{"formula": "YB12", "sg": "Fm-3m", "measured": "a = 7.503 Å (UB12 type), density 3.44 g/cm³ (cubic, theoretical (X-ray) density)", "xc": "GGA-PBE", "lattice constant a [Å]": 7.490, "density [g/cm³]": 3.455, "mean distance to the nearest neighbour [Å]": 1.801, "shortest distance between two atoms [Å]": 1.719}
{"formula": "KLiTi4O8", "sg": "F-43m", "xc": "GGA-PBE", "lattice constant a [Å]": 8.780}
{"formula": "CuAu-ordered Ga2PAs", "sg": "P-4m2", "xc": "GGA-PBEsol", "lattice constant a [Å]": 3.921, "lattice constant c [Å]": 5.552}
{"formula": "Zr2CN", "sg": "Pmmm", "case": "(100) biaxial strain ε = +3% (a {110} plane of the underlying cubic structure)", "xc": "GGA-PBEsol", "lattice constant a [Å]": 3.211, "lattice constant b [Å]": 3.358, "lattice constant c [Å]": 4.751}